crystal & symmetry & functional & remark & mixing energy relative to MgSe and BeSe in the F$\bar{4}$3m structure [meV per atom] \\
\hline
BeMgSe$_2$ & P$\bar{4}$m2, tetragonal & DFT-HSE06 & doubtful: it includes the strain energy of another functional's geometry & 77.93 \\